First-principles data

formula	space group	system	method	remark	ΔE_sub [eV]
Ti3IrCo2	#164	substitutional nickel impurity at the cobalt site (Ni_Co) (site 2 of 3), 1 in every 12 substituted	DFT-r2SCAN	doubtful	0.38
scheelite-type strontium molybdate(VI)	-	substitutional silver impurity at the strontium site (Ag_Sr), 1 in every 4 substituted	DFT-PBEsol	-	8.60
L1₂-ordered Pt3Ag	-	substitutional arsenic impurity at the silver site (As_Ag), 1 in every 8 substituted	DFT-r2SCAN	-	-0.02
La2RuNi3Si4	#115	substitutional iron impurity at the ruthenium site (Fe_Ru), 1 in every 4 substituted	DFT-r2SCAN	-	1.39